Computed values

Task: estimate the PBE result for LiNa₈Te (P4/nmm) (without spin polarization).
Answer: formation energy -0.28 eV per atom

Q: What does HSE06 give for Li₂O₂Zn (Cm)?
A: The formation energy is -1.73 eV per atom.

Q: What does r2SCAN give for LaO₈ReS (I-4m2)?
A: The formation energy is -2.22 eV per atom.

Q: What does r2SCAN give for B₈Fe₄Ti (Imm2)?
A: The formation energy is -0.31 eV per atom.